DFT results

1. the gas-phase reaction CH3CH2CH2N(CH3)CH3 → HN(CH3)2 + CH3CHCH2: PBE0-D3(BJ) (remark: the same calculation in ωB97M-V missed its lab check on main-group barriers) ΔH‡_298 (single step) 274.2 kJ mol⁻¹, one-step entropy of activation (298 K, 1 bar) 7 J/(mol K)
2. WOI₂_ads → WI₂_ads + O_ads on silicon-terminated tetragonal WSi₂(112): RPBE//rev-vdW-DF2 (remark: the surface itself rearranges; the saddle has no imaginary mode on a rigid slab; the barrier may be too low, as DFT didn't follow the whole path) E_a from the adsorbed reactant 0.47 eV
3. Pmn21-HfO₂ (polar orthorhombic) as a freestanding (101) slab 8 cation layers thick, surfaces labeled by the direction of P in the as-cut film, nothing adsorbed, axes of the 3.4 × 5.1 × 3.8 Å cell: r2SCAN+rVV10 (remark: not checked against measurements; the film left that phase as it relaxed, and what it became depends on the search) average bond distance in metal layer 7 counting from the positively polarised surface 2.118 Å, average bond distance in metal layer 8 counting from the positively polarised surface 2.061 Å
4. clean α-Al₂O₃(0001) surface, C atom (in C5H7O2; bonded to 3 H and C; one of 2 alike) of reacted acetylacetone (enol) (split into C5H7O2 (on Al) and H (on O)), coverage 0.73 × 10¹⁴ cm⁻²: PBEsol ΔSCF on r2SCAN+rVV10 geometries (remark: other products may be lower) C 1s XPS peak position on a binding-energy scale zeroed at the adsorbate-free surface's vacuum level and calibrated with one measured line 290.32 eV
5. ruthenium (space group #194), suspended (0001)-oriented film, 0.85 nm in thickness,, 4-layer slab: DFT-r2SCAN (remark: not checked against measurements) energy per atom relative to the bulk crystal at 0 K 0.565 eV/atom, (E − E_bulk)/A at 0 K (A the nominal surface area) 2.85 J/m^2
6. BaNi2P4 (space group I4/mmm), r2SCAN structure: DFT-HSE06 specific Sharvin conductance, (001) plane 0.316 ×10¹⁵ S/m², specific Sharvin conductance, (100) plane 0.323 ×10¹⁵ S/m², specific Sharvin conductance, (110) plane 0.354 ×10¹⁵ S/m², specific Sharvin conductance, (101) plane 0.339 ×10¹⁵ S/m², specific Sharvin conductance, (111) plane 0.352 ×10¹⁵ S/m²
7. HF₂⁻-induced splitting of Si(OH)₃-OSiH₃ (SiO₂ model cluster) at its Si–O bond under aqueous conditions, 1 further explicit water, etchant at 1 mol/L, associative path: B3LYP-D4/C-PCM (remark: this method missed its lab check; with so few waters the separated reactants lie too high, so the etchant seems too reactive) Gibbs free energy increase at 25 °C between the two points that define the ωB97M-V barrier 58.6 kJ mol⁻¹
8. Zn(C₂H₅)₂/Ni(111): r2SCAN+rVV10//rev-vdW-DF2 (remark: the same calculation in rev-vdW-DF2 missed its lab check; some starts fell apart, so it may be short-lived) adsorption energy ΔE_ads (exothermic negative) -1.48 eV, formation energy relative to Zn(s), CH₄(g) and H₂(g) 2.74 eV
9. reaction WCl₅(AsH₃)(g) + e⁻ → WCl₅(g) + AsH₃⁺(g) + 2e⁻: B2GP-PLYP-D3(BJ)//ωB97X-D3(BJ) (remark: not checked against measurements) thermochemical threshold at 0 K 10.35 eV
10. substitutional Si on the Ga site in freestanding GaS monolayer: rev-vdW-DF2 (remark: such values missed their lab check) (+/0) charge transition level above the VBM 1.90 eV, donor ionization energy (+/0) 0.53 eV, position of the +1/0 defect transition level relative to E_vac -4.55 eV, acceptor ionization energy (0/-) 2.14 eV, (0/-) charge transition level below the CBM 0.29 eV, position of the 0/-1 defect transition level relative to E_vac -4.31 eV
11. beta-silicon nitride, scandium-on-silicon substitution (Sc_Si), lowest-energy configuration for each charge state: DFT-HSE06 (remark: the supercell may bias an open shell's anisotropy; not checked against measurements) ΔE^f (q = 0, hydrostatic, ΔV/V_0 = -1.5%) 293 meV, ΔE^f (q = 0, hydrostatic, ΔV/V_0 = +1.5%) -292 meV, strain-induced shift in formation energy under -2% in-plane biaxial strain on (001), charge state q = 0 581 meV, strain-induced shift in formation energy under +2% in-plane biaxial strain on (001), charge state q = 0 -678 meV, E_form(ε = -1%) − E_form(ε = 0), uniaxial σ ∥ [100], q = 0, lowest-energy orientation 40 meV, E_form(ε = +1%) − E_form(ε = 0), uniaxial σ ∥ [100], q = 0, lowest-energy orientation -161 meV
12. single Ru atom on free-standing monolayer 1H-TaS₂ with one S of the top layer substituted by O: r2SCAN+rVV10 on rev-vdW-DF2 geometries (remark: not checked against measurements; noisy, as this method makes the sheet falsely magnetic) through-sheet diffusion barrier from the deepest site 3.75 eV
13. methylated amorphous SiO2 (a model of SiOCH), with 2.8 Si-CH3 and 1.4 OH per nm², reaction OH* + aniline → NHPh* + H2O, 1.45 nm² cell: HSE06-D3(BJ)//r2SCAN+rVV10 (remark: not checked against measurements; one patch of a glass that a learned potential made; the slab may have a lower form) E(adsorbed products) − E(separated reactants) -0.34 eV, reaction energy from the separated reactants to the separated products 0.08 eV, product desorption energy 0.42 eV
14. clean W(110) surface, (diethylamino)trimethylsilane adsorbed, surface cell area 1.13 nm², p = 10 Pa: transition-state theory on optB88-vdW//r2SCAN+rVV10 (remark: not checked against measurements) log10 of the fractional coverage of physisorbed or chemisorbed intact molecules in equilibrium with the gas at 250 °C, not counting reactions -5.8
15. freestanding (110)-oriented tetragonal ZrO₂ (P42/nmc) thin film with a thickness of 6 cation layers, bare slab, lateral cell dimensions optimized, areas based on the original cut, indices in the 3.6 × 3.6 × 5.2 Å basis: HSE06 on r2SCAN+rVV10 geometries (remark: this method missed its lab check; the k-mesh can miss a band edge) ionization energy from the bulk VBM averaged over both surfaces 8.94 eV
16. CC(O)C(O)O* dissociation into CCO* and CO₂* on Cu(111): rev-vdW-DF2 stretched C–C distance of the dissociating bond in the transition state 1.80 Å, modulus of the imaginary harmonic frequency of the transition structure on a rigid slab 389 cm⁻¹, net Bader charge on the adsorbate in the activated complex -1.22 e, ZPE difference between transition state and initial state -0.04 eV
17. threefold-coordinated Ge atom with one dangling bond and three O neighbours, near the interface between GeO₂ and Ge(001), 3.7 Å into the amorphous GeO2 from interface 2, total charge 0, reaction: Ge-H + H′2 → Ge-H′ + HH′: DFT-HSE06 (remark: one path at one site in one model; the products have a lower arrangement; not checked against measurements) final-state energy E_FS measured from the neutral passivated site and gas-phase H₂ at infinite separation 0.32 eV
18. antipolar orthorhombic Pbca HfO₂ with cation fractions of 12.5% indium and 12.5% tantalum, zero stress, one Hf₂₄In₄Ta₄O₆₄ special quasirandom structure (SQS): r2SCAN+rVV10 (remark: not checked against measurements) energy relative to the polar orthorhombic Pca2_1 phase -17.6 meV per formula unit
19. ditungsten boride (space group #140), r2SCAN-relaxed structure: PBEsol + Boltzmann transport with a constant mean free path (remark: not checked against measurements; the lattice has imaginary phonons at 295 K in one or more functionals) three-axis average of the transverse orbital MR at a field-mean free path product of 100 T nm 2.1 %, three-axis average of the transverse orbital MR at a field-mean free path product of 1000 T nm 41 %, longitudinal orbital MR (three-axis average, field × mean free path = 100 T nm) 0.84 %, longitudinal orbital MR (three-axis average, field × mean free path = 1000 T nm) 15 %
20. SnCl₄ adsorbed at the bare (110) facet of RuAl, intact molecule, surface coverage 1.00 nm^-2: r2SCAN+rVV10 (remark: partly dissociated, with a bond stretched by over 18%; at best metastable, as a reacted form is lower in r2SCAN+rVV10) adsorbate charge state from Bader charge analysis (net charge, electron gain negative) -0.95 e, work function shift upon adsorption 0.94 eV
21. second intermediate in the aqueous cleavage of the Sn-O bond of Sn(CH3)(OH)2-OSn(OH)2CH3 (a cluster model of a tin-oxo resist) by two HF, 3 further explicit waters, etchant at 1 mol/L, its parts already together, a path on which the metal first binds the new group; at this point: with the bond whole and a new group other than water on the metal: B3LYP-D4/C-PCM Sn-O bond distance (bond to the leaving group) 1.991 Å, length of the new Sn-F bond 2.074 Å, bond angle between the newly attached and departing groups 91 degrees
22. wurtzite-structure AlN containing 8.33 at.% magnesium and 8.33 at.% zirconium relative to total cations, (0001) film, -3% epitaxial strain, one Al₄₀Mg₄Zr₄N₄₈ SQS supercell: r2SCAN+rVV10 average volume per cation 20.98 Å^3, c/a 1.660, mean internal coordinate u 0.3762, half the trace of the in-plane stress tensor (tensile positive) -13.7 GPa
23. adsorbed Cl atom on the bare (111) surface of palladium, coverage of 0.95 × 10¹⁴ cm⁻²: r2SCAN+rVV10 E_def,surf 0.11 eV, interaction energy of the strained adsorbate and surface in the distortion/interaction analysis -3.56 eV, dispersion component of the adsorption energy from the nonlocal correlation functional -0.20 eV, adsorption-induced change in zero-point energy 0.03 eV, highest harmonic vibrational frequency of the adsorbate 253 cm⁻¹
24. a-In–Ga–Zn–O with cation ratio In:Ga:Zn = 2:1:1, O atom (bonded to 2 In and 2 Zn; 3.61 Å from the defect) at interstitial H (charge -1; as H on metal; nearest metals Zn at 1.7 Å, In at 1.9 Å, In at 2.6 Å, Zn at 2.7 Å and In at 3.0 Å): DFT-r2SCAN (remark: such values missed their lab check; a learned potential made the glass; usually not the lowest form at this charge) ¹⁷O quadrupole coupling constant (C_Q) 3.18 MHz, asymmetry η_Q of the quadrupole coupling tensor 0.64
25. CCCC/Rh(211): r2SCAN+rVV10//rev-vdW-DF2 (remark: the same calculation in rev-vdW-DF2 missed its lab check; the slab's lower magnetic state isn't used) formation energy (reference species: CH₄(g), H₂(g)) 6.03 eV
26. Sn-O bond-breaking step in wet etching of a tin-oxo resist by aqueous H₃PO₄ (cluster model Sn(OH)₃-OSn(OH)₂CH₃), +3 explicit H₂O, c(etchant) = 1 mol/L, metal first coordinates the entering group, alternative to the most favorable path found: PBE0-D3(BJ)/SMD//B3LYP-D4 (remark: this method missed its lab check; rough, as a constrained structure stands in for a saddle; the metal has fewer neighbors than in many solids, so may react far more easily than its film; the metal may hold too few waters; ωB97M-V's barriers on metals are below measured ones; forms with a further bridge, which can be much lower, were left out) activation free energy at 25 °C (largest rise from the reactants or any earlier minimum) 45.6 kJ mol⁻¹
27. an adlayer of atomic O on N/Ti-terminated TiN(100), 1.07 nm² cell: RPBE//rev-vdW-DF2 (remark: not checked against measurements; the surface itself rearranges; may be far too high, as forms that rebuild the surface were set aside) average formation energy per adsorbate with respect to O₂ gas, 11.2 adsorbates/nm² -1.63 eV
28. gas-phase reaction AlH2(MeCp) → AlH + cyclo[C(CH3)CHCH2CHCH]: r2SCAN-D4//PBE0-D3(BJ) (remark: the same calculation in ωB97M-V missed its lab check on main-group barriers; the saddle lies below the separated products; a bond opens before this saddle, over an unknown barrier) ΔH‡_298 (single step) 195.5 kJ mol⁻¹
29. neutral Ti atom interacting with a neutral Fe atom in vacuum, lowest potential curve found, separated-atom asymptote set to zero: scalar-relativistic r2SCAN (remark: not checked against measurements; r2SCAN's free Ti atom has a configuration that isn't the lowest in CCSD(T)) interaction energy at a separation of 0.8 Å 151.7 eV, interaction energy at a separation of 0.9 Å 85.45 eV, interaction energy at a separation of 1 Å 47.64 eV, interaction energy at a separation of 1.1 Å 24.97 eV, interaction energy at a separation of 1.2 Å 11.47 eV, interaction energy at a separation of 1.3 Å 3.821 eV
30. Ni adatom on free-standing monolayer 2H-WS₂: r2SCAN+rVV10 (remark: not checked against measurements) E_f(q = 0), μ_Ni = μ(fcc Ni) 1.85 eV
31. neutral K atom interacting with a neutral W atom in vacuum, lowest potential curve found, separated-atom asymptote set to zero: scalar-relativistic MP2 (remark: not checked against measurements) interaction energy at a separation of 0.45 Å 2606.3 eV, interaction energy at a separation of 0.5 Å 1867.7 eV, interaction energy at a separation of 0.6 Å 1029.8 eV, interaction energy at a separation of 0.7 Å 605.8 eV, interaction energy at a separation of 0.8 Å 364.9 eV, interaction energy at a separation of 0.9 Å 224.3 eV
32. gas-phase silylation TS for SnCl₄ + SiHCl₃ → Sn(SiCl₃)Cl₃ + HCl, via the spin-singlet route: ωB97X-D3(BJ) H-Cl distance (forming bond) 1.53 Å, MBO(H···Cl) for the bond being formed 0.47